DFT results

r2SCAN+U gives FeVO3 [R3c, rhombohedral] a density of 5.06 g/cc.
HSEsol gives CuCdBS3 [P1, triclinic] a computed min. direct gap of 2.64 eV and a density of 4.66 g/cc.